First-principles data

Formula, Space group, System, Theory, Remark, Formation energy [eV]
NpB₂, P6/mmm, "neutral H in an interstitial position, in the boron-rich limit, using a cell of 24 atoms", OFR2, doubtful: it includes the strain energy of another functional's geometry, 0.94